TASK run on In on the Si site near the a-SiO₂/a-InGaZnO₄ heterointerface (interface model 2), d = 5.7 Å from interface 1 into a-SiO₂, local coordination 4 × O (remark: one site in one model; one charge is only metastable; the same calculation in HSE06 missed its lab check) finished: 0/-1 CTL referenced to the VBM of amorphous InGaZnO₄ = -0.34 eV
r²SCAN run on N_O near the a-Al₂O₃/a-InGaZnO₄ interface, z = 2.7 Å into amorphous InGaZnO₄, with z = 0 at interface 2 (remark: one site in one model; one charge is only metastable; the glass itself may hold the carrier; the defect moves or rebonds away from this site; a nearby site is lower; a lower state of another sort isn't counted; includes a wider rearrangement of the stack; an unsure charge correction; the same calculation in HSE06 missed its lab check) finished: +4/+3 CTL referenced to the VBM of amorphous InGaZnO₄ = 1.76 eV